Calculated properties

Experiment gives CoAl (Pm-3m) a band gap of 0 eV (metallic, no gap). CsCl-type CoAl (double counting: fixed, kelvin: 600, wavelength: 633) was studied in r2SCAN+DMFT at 600 K with a fixed double counting, where its Eg from paramagnetic DMFT optics equals 0.0 eV, its reflectivity at 633 nm (DMFT) equals 54 % and its DMFT optical spectral weight below 0.5 eV relative to band theory equals 88 %.
Within r2SCAN+DMFT at 600 K with a fixed double counting, HfFeAl (Imma) (double counting: fixed, kelvin: 600, wavelength: 633) is found to have an Eg from paramagnetic DMFT optics of 0.0 eV, a reflectivity at 633 nm (DMFT) of 60 %, a DMFT absorption coefficient at 633 nm of 74.2 per μm, a DMFT optical spectral weight below 0.5 eV relative to band theory of 88 %, a solar absorptance αs of the smooth metallic surface (DMFT) of 39 % and a light transmittance τv (metal film, thickness 10 nm, DMFT) of 24 %.